Computed values

HISS gives O vacancy in the vicinity of the a-InGa3Zn2O8/a-HfO2 interface (z = 1.4 Å into amorphous InGa3Zn2O8, with z = 0 at interface 1) (remark: one site in one model; shallow levels aren't counted; includes a wider rearrangement of the stack; a lower structure may be missing) a Fermi-level-independent charge state in the band gap of amorphous InGa3Zn2O8 of 2 e.
HISS predicts that a regular Al atom (as a self-trapping site) near the interface of amorphous Al2O3 on amorphous InGa3Zn2O8 (1.8 Å into the amorphous Al2O3 from interface 1, at a site bonded to 4 O) (remark: one site in one model; shallow levels aren't counted) has a Fermi-level-independent charge state in the band gap of amorphous InGa3Zn2O8 of 0.00 e.